Simulation summary

Within derived from a search for surface states (r²SCAN), ZnIn2SnO6 (R3) (remark: may differ on a face or cut of like energy; a learned potential puts a cut that couldn't be used 0.26 J/m² lower) is found to have a surface-to-bulk band gap ratio (semilocal DFT) of 56 %.
Within derived from a search for surface states (r²SCAN), RaTi₂O₅ (Pnma) is found to have a surface-to-bulk band gap ratio (semilocal DFT) of 99 %.